First-principles data

r²SCAN run on Ir25 Mn3 in R3, #146 finished: theoretical density = 20.87 g/cm³, ΔE vs. competing phases = 30 meV/atom, E_coh = 6.80 eV per atom, DOS at the Fermi level = 0.85 per eV per atom
r²SCAN run on V4C3 in R-3m finished: theoretical density = 5.86 g/cm³, E_coh = 6.51 eV per atom, DOS at the Fermi level = 0.422 per eV per atom
r²SCAN run on ScRh3O6 in C2/m finished: theoretical density = 6.54 g/cm³, ΔE vs. competing phases = 89 meV/atom, E_coh = 5.29 eV per atom
r2SCAN+rVV10 run on Au2 C1 Mo1 O6 in I-42m, #121 finished: theoretical density = 6.13 g/cm³, ΔE vs. competing phases = 168 meV/atom, E_coh = 4.96 eV per atom
r2SCAN+rVV10 run on Ag3GaSnO5 in I4mm finished: theoretical density = 7.26 g/cm³, ΔE vs. competing phases = 300 meV/atom, E_coh = 3.95 eV per atom, DOS at the Fermi level = 0.08 per eV per atom
r²SCAN run on N4 Ta3 in Pnma, #62 finished: theoretical density = 13.80 g/cm³, ΔE vs. competing phases = -7 meV/atom, E_coh = 7.46 eV per atom, DOS at the Fermi level = 0.19 per eV per atom
r²SCAN run on Se4 V3 in P6_3/m, #176 finished: theoretical density = 5.19 g/cm³, ΔE vs. competing phases = 51 meV/atom, E_coh = 4.44 eV per atom, DOS at the Fermi level = 0.23 per eV per atom
r²SCAN run on YNiAs in P63/mmc finished: theoretical density = 6.79 g/cm³, ΔE vs. competing phases = 47 meV/atom, E_coh = 5.05 eV per atom, DOS at the Fermi level = 0.44 per eV per atom
r2SCAN+rVV10 run on As1 Ir1 Zr1 in Pnma, #62 finished: theoretical density = 12.03 g/cm³, ΔE vs. competing phases = 43 meV/atom, E_coh = 6.55 eV per atom, DOS at the Fermi level = 0.13 per eV per atom
r²SCAN run on Be1 Co3 Cu1 Si3 in R3, #146 finished: theoretical density = 6.60 g/cm³, ΔE vs. competing phases = 97 meV/atom, E_coh = 4.79 eV per atom, DOS at the Fermi level = 0.19 per eV per atom
r²SCAN run on Ga1 N3 Zn3 in P6_3/mmc, #194 finished: theoretical density = 5.91 g/cm³, ΔE vs. competing phases = 111 meV/atom, E_coh = 3.19 eV per atom, DOS at the Fermi level = 0.02 per eV per atom
r²SCAN run on PbCuO2 in Imma finished: theoretical density = 8.87 g/cm³, ΔE vs. competing phases = 37 meV/atom, E_coh = 4.07 eV per atom